Q: What does HSE06 give for O on N's site next to S on N's site in wurtzite AlN in P63mc (charge +1, spin 1/2, about C1 symmetry, nucleus: Al with 2 N at 1.86 to 1.87 Å, 1 O at 1.97 Å and 1 S at 2.28 Å, with the most spin) (remark: this charge is never the stable one; the isotropic part lacks core polarization)?
A: The isotropic ²⁷Al hyperfine coupling a is 412 MHz and the axial ²⁷Al hyperfine coupling b (A∥ = a + 2b) is 30.3 MHz.